DFT results

| Compound | Space group | Theory | Formation energy [eV/atom] |
|---|---|---|---|
| Pt2RuLa7 | Cmc2_1 | DFT-PBEsol | -0.6 |
| ThGeO4 | Cmcm | DFT (r2SCAN) | -2.9 |
| Ca3AsP | R-3 | r2SCAN+rVV10 | -1.3 |
| SnK2Se3 | Pnma | r2SCAN+rVV10 | -1.0 |
| PdSrKH4 | I4mm | DFT (r2SCAN) | -0.4 |
| WHfSi | P-62m | rev-vdW-DF2 | -0.5 |
| ThRaTe4 | P2_1 | r2SCAN+rVV10 | -1.4 |
| K2Se3 | Cmc2_1 | DFT (r2SCAN) | -1.0 |
| Sr4N2HCl | R-3m | r2SCAN+rVV10 | -1.3 |
| CaC2O2N2 | R32 | hybrid DFT (HSE06) | -1.2 |
| Ca2Br3F | Pnma | vdW-DF3-opt2 | -2.6 |
| OsSr2N3 | Immm | rev-vdW-DF2 | -0.6 |